Formula, System, Method, Remark, IR band intensity per simulation cell (electric field along the surface normal) [km/mol]
pristine Ru(0001), "band of the rock of CH3 bonded to Al (the higher in wavenumber of 2 such; one mode per cell) at the reacting site after the step AlMe2(OiPr) → AlMe(OiPr)* + Me*, supercell cross-section 1.0 nm²", r2SCAN+rVV10, not checked against measurements; the product may have lower forms, 24
α-cristobalite SiO2(101) with 4.9 single silanols per nm², "band of the symmetric C-H stretch of CH2 bonded to two C (2 modes per cell) at the reacting site after the step O-H* + SiMe3(NC4H8) → O-SiMe2(NC4H8)* + CH4, 1.6 nm² cell", PBEsol, not checked against measurements; the product may have lower forms, 4.9